Simulation summary

Calculations on the (100) face of TiAg4 (I4/m) (6.4 Å thick film) with SevenNet-l3i5 (machine-learned potential) yield a surface formation energy of 1.23 J m⁻².
Calculations on the (010) face of BaPd2Ga (Pmmn) (13.9 Å thick film) with r2SCAN+SOC yield a surface formation energy of 1.01 J m⁻².
Calculations on the (001) surface of BiGaO3 (Pcca) (5.0 Å film) with vdW-DF (remark: doubtful: it includes the strain energy of another functional's geometry) yield a surface formation energy of 0.96 J m⁻².
With SOGGA, we obtain for the (100) face of NaMg2AlSe4 (I-42m) (15.7 Å thick film) (remark: doubtful: it includes the strain energy of another functional's geometry) a surface formation energy of 0.61 J m⁻².
Calculations on the (100) face of Sc5GeTe4 (I4/m) (18.2 Å thick film) with DFT-PBEsol yield a surface formation energy of 0.84 J m⁻².
With OFR2, we obtain for the (100) face of Zn3SSeTe (Imm2) (10.1 Å thick film) (remark: doubtful: it includes the strain energy of another functional's geometry) a surface formation energy of 0.39 J m⁻².
Calculations on the (10-10) face of FrMnBr3 (P6_3/mmc) (19.8 Å thick film) with HSE12s (remark: not the ground state; doubtful: it includes the strain energy of another functional's geometry) yield a surface formation energy of 0.08 J m⁻².
Calculations on the (11-20) face of Co2PtNiCu4 (P3m1) (6.4 Å thick film) with DFT-HSE06 (remark: doubtful: it includes the strain energy of another functional's geometry) yield a surface formation energy of 1.58 J m⁻².
Calculations on the (110) face of Sc2InAlN4 (P4/mmm) (8.9 Å thick film) with DFT-HSE06 yield a surface formation energy of 0.95 J m⁻².
Calculations on the (010) face of Hf2NbWC4 (C2/m) (6.3 Å thick film) with r2SCAN+SOC (remark: doubtful: it includes the strain energy of another functional's geometry) yield a surface formation energy of 3.25 J m⁻².
Calculations on the (100) surface of Ga2AlN2As (Imm2) (6.8 Å film) with DFT (LDA) (remark: doubtful: it includes the strain energy of another functional's geometry) yield a surface formation energy of 1.09 J m⁻².
With DFT-r2SCAN, we obtain for the (11-20) face of Sc4RhInGa2 (R-3m) (9.5 Å thick film) a surface formation energy of 1.12 J m⁻².
Calculations on the (110) face of V2WRh (P4/mmm) (8.6 Å thick film) with DFT-r2SCAN yield a surface formation energy of 2.68 J m⁻².
With HISS, we obtain for the (010) face of IrSi (P2_1/c) (15.9 Å thick film) (remark: doubtful: it includes the strain energy of another functional's geometry) a surface formation energy of 2.54 J m⁻².
With rMS-RPBEl, we obtain for the (10-11) face of Mg8ScPt6 (R-3) (12.3 Å thick film) (remark: doubtful: it includes the strain energy of another functional's geometry) a surface formation energy of 1.21 J m⁻².
Calculations on the (110) surface of YAlC (Cmcm) (9.7 Å film) with DFT-PBEsol yield a surface formation energy of 2.21 J m⁻².
Calculations on the (010) face of CuGa2AsSe2 (Cmc2_1) (3.4 Å thick film) with PBEsol+D3 (remark: doubtful: it includes the strain energy of another functional's geometry) yield a surface formation energy of 0.51 J m⁻².
With DFT-PBEsol, we obtain for the (11-20) face of TiTaW (P3m1) (9.0 Å thick film) a surface formation energy of 2.61 J m⁻².
Calculations on the (10-10) face of Tl2ZrF6 (P-3m1) (10.5 Å thick film) with vdW-DF3-opt2 (remark: doubtful: it includes the strain energy of another functional's geometry) yield a surface formation energy of 0.21 J m⁻².
With MACE-MPA-0 (machine-learned potential), we obtain for the (001) face of MgIrO4 (P2_1/c) (7.5 Å thick film) a surface formation energy of 0.98 J m⁻².
With DFT-HSE06, we obtain for the (010) face of Sc6IrAg5 (Cmmm) (21.4 Å thick film) (remark: doubtful: it includes the strain energy of another functional's geometry) a surface formation energy of 1.18 J m⁻².
With DFT (LDA), we obtain for the (100) face of Cd6SSe4Te (C2) (12.9 Å thick film) (remark: doubtful: it includes the strain energy of another functional's geometry) a surface formation energy of 0.41 J m⁻².
With HSE12s, we obtain for the (110) face of Mg4MnPd5 (P4/mmm) (6.4 Å thick film) (remark: not the ground state; doubtful: it includes the strain energy of another functional's geometry) a surface formation energy of 1.16 J m⁻².
With DFT-r2SCAN, we obtain for the (100) face of MoPd3 (I4/mmm) (3.8 Å thick film) a surface formation energy of 2.06 J m⁻².
Calculations on the (101) face of BaScAs (P4/nmm) (4.0 Å thick film) with r2SCAN+SOC (remark: doubtful: it includes the strain energy of another functional's geometry) yield a surface formation energy of 0.68 J m⁻².
Calculations on the (10-11) face of NiCu8Ga6 (R-3) (11.0 Å thick film) with DFT-HSE06 (remark: doubtful: it includes the strain energy of another functional's geometry) yield a surface formation energy of 1.14 J m⁻².
With DFT-PBEsol, we obtain for the (10-11) face of Pt4Cu (R-3m) (4.7 Å thick film) (remark: doubtful: the cells may differ in a second way, such as a distortion that only some of them made, so their differences needn't come from the stated change) a surface formation energy of 2.09 J m⁻².
Calculations on the (101) face of Mg2Au3Bi (P4/mmm) (12.7 Å thick film) with optB88-vdW (remark: doubtful: it includes the strain energy of another functional's geometry) yield a surface formation energy of 1.03 J m⁻².
Calculations on the (100) face of HfRuNiSi2 (I-4m2) (5.7 Å thick film) with TM (remark: doubtful: it includes the strain energy of another functional's geometry) yield a surface formation energy of 2.78 J m⁻².
With DFT-HSE06, we obtain for the (001) face of Sr2AlO4 (I4/mmm) (12.4 Å thick film) (remark: doubtful: it includes the strain energy of another functional's geometry) a surface formation energy of 0.57 J m⁻².
With DFT-PBEsol, we obtain for the (001) face of Pt8Ge (I4/mmm) (4.0 Å thick film) a surface formation energy of 2.01 J m⁻².
With Stillinger-Weber (force field), we obtain for the (010) surface of Zn3SeTe2 (Cc) (18.8 Å film) a surface formation energy of 0.80 J m⁻².